We ran DFT-r2SCAN on the C54 TiSi2 (113) twin boundary with Mn substituting for Ti (solute coverage 1.4 nm⁻², axes a < b < c) and found that its minimum Mn–Si separation is 2.33 Å, its net Bader charge of the Mn solute atom is 0.06 e and its solute-induced expansion normal to the boundary (relative to the clean boundary) is -0.03 Å.